Computed values

| formula | space group | theory | worst-axis resistivity scaling figure of merit ρ0 × λ [×10⁻¹⁶ Ω m²] |
|---|---|---|---|
| Ag1 Nb1 Zn6 | P4/mmm | r²SCAN | 17.8 |
| Ni2 Rh1 Zr5 | I4/mcm | r²SCAN | 22.8 |